Simulation summary

[DFT-r2SCAN] trigonal C3 Ti1 Zr2 in P-3m1, isolated V impurity: ΔH_sol(V) = -0.85 eV, V dissolution enthalpy under solute-saturated conditions = 0.36 eV, V impurity relaxation volume Ω_rel = -3.1 Å^3